AuAlCr4S8 (F-43m)
functional: MACE-MPA-0 (machine-learned potential)
bulk modulus: 89 GPa

inverse Heusler AlCoMn$_2$, (001)-plane biaxial strain: +0.8%
functional: MACE-MPA-0 (machine-learned potential)
remark: without LO-TO splitting
highest zone-center phonon frequency: 274 cm-1

YAuCu4 (F-43m), +4.5% biaxial strain in the (001) plane
functional: PBE
density: 9.427 g/cm³
mean distance to the nearest neighbour: 2.625 Å
shortest distance from Y to its first shell of neighbours: 2.925 Å
longest distance from Y to its first shell of neighbours: 3.143 Å
strain normal to the (001) plane: -4.556 %

Mn$_7$Lu$_4$Ge$_6$ (Im$\bar{3}$m)
functional: PBE
largest spin moment on one atom: 3.320 μB

VNbTaN$_3$ (P3m1)
functional: PET-OMat-S (machine-learned potential)
shear modulus (Hill average): 212.6 GPa
Young's modulus (Hill average): 521.9 GPa
elastic constant C11: 601.2 GPa
elastic constant C12: 165.3 GPa
elastic constant C13: 152.1 GPa
elastic constant C33: 743.1 GPa

silver gallium ditelluride (AgGaTe$_2$) (R3m)
functional: LDA
density of states within about 0.2 eV of the Fermi level: 0.589 states/eV per atom
mean Fermi velocity: 6.270 10⁵ m/s

NbCo2Al (P4/mmm)
functional: MACE-MPA-0 (machine-learned potential)
volume: 13.0 Å³/atom

ReMo$_3$S$_8$ (P$\bar{6}$m2), (0001)-plane biaxial strain: -1.2%
functional: PBE+D3(BJ)
volume: 16.8 Å³/atom